RPBE on rescaled r2SCAN geometries predicts that one N atom captured by the Mo monovacancy in MoP (P-6m2) (N next to 3 P and 1 Mo) (remark: not checked against measurements) has a ZPE-uncorrected E_bind(N_i–vacancy) with attraction taken as positive of 0.91 eV and a N–vacancy binding energy (relative to interstitial N, positive for attraction, with r2SCAN ZPE correction) of 0.94 eV. RPBE on rescaled r2SCAN geometries gives N trapped at a vacancy of W in WSi2 (I4/mmm) (N next to 4 Si) (remark: not checked against measurements) a ZPE-uncorrected E_bind(N_i–vacancy) with attraction taken as positive of 2.20 eV and a N–vacancy binding energy (relative to interstitial N, positive for attraction, with r2SCAN ZPE correction) of 2.22 eV.